First-principles data

Calculations on a calcium atom occupying a molybdenum lattice site (CaMo) in Cr3Si-type trimolybdenum silicide (1 out of 24) with PET-MAD-S 1.6 (machine-learned potential) yield a substitution energy of 2.57 eV.

Calculations on BaGe2O7Zn2 (space group Cmcm) with r²SCAN yield an E_f of -2.09 eV atom⁻¹.